LAK predicts that K2Pd [P6/mmm] has a formation energy of 0.10 eV/atom. evGW0@r²SCAN gives C10H6B2F4N4 [C2/m] (at 6 GPa) a computed bandgap energy of 6.30 eV.